Calculated properties

| Crystal | Case | Method | Remark | Result |
|---|---|---|---|---|
| interstitial H in amorphous In-Sn-Zn-O with an In:Sn:Zn atomic ratio of 1:1:1 | - | HSE06 (relaxed in HSE06) | a learned potential made the glass; not checked against measurements; the RPA puts such levels lower in energy; some of its traps are shallow in r2SCAN, and may ionise in a larger cell | standard deviation over sites of the transition level (+1/-1) 0.25 eV; standard deviation over sites of the transition level (+1/-1, after any downhill hop at each charge) 0.27 eV |
| the gas-phase silylation IrCl(CO)3 + Si2Cl6 → Ir(SiCl3)(CO)3 + SiCl4 | - | ωB97X-D3(BJ) | - | Ir-Si distance (new bond in the first product) 2.40 Å; Ir-Si Mayer bond order (new bond in the first product) 0.79; Hirshfeld charge on the Ir in the first product -0.09 e; Si-Cl distance (new bond in the second product) 2.02 Å; Si-Cl Mayer bond order (new bond in the second product) 1.25; Hirshfeld charge on the Si in the second product 0.34 e |
| hydrogen-passivated (2×1) reconstruction of the germanium (001) surface, outside the reaction site | reaction SnH3* + H* → SnH2* + H2(g) (elimination from an adsorbed fragment; the group's H leaves with the other site's H) at neighbouring atoms of two dimers in one row (Ge-SnH3 and Ge-H), periodic surface cell, 2.56 nm² | transition-state theory on RPBE//r2SCAN+rVV10 | not checked against measurements | log10 of the rate constant of crossing the barrier in s⁻¹ (300 °C) 0.7; log10 of the rate constant of crossing the barrier in s⁻¹ (400 °C) 2.8; log10 of the rate constant of crossing the barrier in s⁻¹ (500 °C) 4.4 |
| a free-standing (100) film of 6 cation layers cut from β (C2/m) Ga2O3 | indexed on a 12.2 × 3.0 × 5.8 Å cell, 2×1 cell, bare, doped with 1 Al for Ga per 35 Å² cell, dopants in the second cation layer | r2SCAN on r2SCAN+rVV10 geometries | the same calculation in r2SCAN+rVV10 missed its lab check | segregation energy from the film's middle (negative if favorable) 0.000 eV per Al |